First-principles data

When Cs2Cu2PaSe4 [C2/m] is calculated with r2SCAN+rVV10, the closest Cu–Se contact distance is 2.46 Å, the closest Pa–Se contact distance is 2.85 Å and the closest Cs–Se contact distance is 3.51 Å.
We ran HSE06 hybrid DFT on Rb4CmF10 [P-1] and found that its calculated bandgap energy is 1.23 eV.
When CoHfNbSi2 [C2/m] is calculated with r2SCAN meta-GGA, the unsigned on-site spin magnetic moment (Co, w/ SOC) is 0.79 μB.
When La2ZnScS5 [Cmc21] is calculated with r2SCAN meta-GGA, the average volume per atom is 21.6 A^3/atom.
We ran r2SCAN meta-GGA on Ba3O2S [P-3m1] and found that its effective mass of conduction electrons within the a–b plane is 0.49 m_0 and its electron effective mass along the c axis is 0.53 m_0.
When ILu6O12 [R-3] is calculated with r2SCAN meta-GGA, the closest I–O contact distance is 2.01 Å and the closest Lu–O contact distance is 2.15 Å.
When Al4Y5 [P21/c] is calculated with r2SCAN meta-GGA, the shear modulus G is 27.9 GPa, the Young's modulus (Y) is 72.2 GPa, the Poisson's ratio σ is 0.30, the volumetric mass density is 3.84 g/cm^3, the bulk modulus is 58.1 GPa and the universal anisotropy index (5G_V/GR + KV/KR − 6) is 0.67.
When the 119Sn Mössbauer spectrum of Au6Mg5Sn [Cmmm] is calculated with r2SCAN meta-GGA, the Sn isomer shift relative to CaSnO3 or SnO2 is 2.05 mm/s, the nuclear quadrupole splitting of Sn is -0.21 mm/s, the EFG tensor eigenvalue Vzz for Sn is 2.32 ×10²¹ V/m² and the ηQ(Sn) is 0.80.